| Crystal | Symmetry | Method | Closest Fe–C contact distance [Å] | Closest Fe–Ge contact distance [Å] | Closest La–C contact distance [Å] |
|---|---|---|---|---|---|
| LaFe₂GeC | Cmcm, no. 63 | r2SCAN meta-GGA | 1.85 | 2.53 | 2.73 |